DFT results

According to PBEsol on r2SCAN geometries, aluminum in place of an hafnium atom in amorphous Hf41Si11N48 (mean over sites) (remark: not checked against measurements; a learned potential made the glass; some hops differ from the host atom's; only 2 sites gave a value; sites were chosen for an easy hop of the host's atom) has an impurity–vacancy binding energy with a neighboring V_Hf (positive values mean attraction) of -0.06 eV.